Simulation summary

cubic W (Im-3m, cubic) (uniaxial strain ⊥ (100), zero transverse strain) was studied in DFT-r2SCAN, where its distance between the W-W neighbours that the load stretches most (at 0% tensile strain) equals 3.167 Å, its distance between the W-W neighbours that the load stretches most (at 1.2% tensile strain) equals 3.205 Å, its distance between the W-W neighbours that the load stretches most (at 3% tensile strain) equals 3.262 Å, its distance between the W-W neighbours that the load stretches most (at 6% tensile strain) equals 3.357 Å, its distance between the W-W neighbours that the load stretches most (at 9% tensile strain) equals 3.452 Å and its distance between the W-W neighbours that the load stretches most (at 12% tensile strain) equals 3.547 Å.